gas-phase reaction cyclo[CH(CH3)CH2CH2CH2CH2] → cyclo[CH2CH2CH2CH2CH] + CH3 by rev-vdW-DF2//PBE0-D3(BJ) => ΔH_298K of reaction 349.5 kJ/mol
B4 C1 (space group Cm, no. 8), Si at the C position (SiC), Wyckoff 2a site, 6-fold coordinated by B, mean neighbour distance 1.74 Å by DD-RSH-CAM (remark: a charge may not be stable) => (0/-2) charge transition level above the VBM 3.92 eV, (0/-2) charge transition level below the CBM 0.10 eV
TaC (space group Fm-3m), Si on C's site, rich limits set by the pure elements or spontaneous vacancies, ignoring other compounds by optB86b-vdW on r2SCAN geometries (remark: not checked against measurements) => E_sol(Si), Ta-rich, μ_Si = E_bulk(Si) 3.32 eV, E_sol(Si), C-rich, μ_Si = E_bulk(Si) 3.91 eV
Ir(111) surface carrying 11.8 adsorbed nitrogen atoms per nm², with no termination before adsorption, reaction NH3(g) → N(surface) + 3/2 H2(g), 0.76 nm² supercell by RPBE//r2SCAN+rVV10 (remark: r2SCAN+rVV10 missed its lab check) => mean reaction energy between zero coverage and this coverage 1.75 eV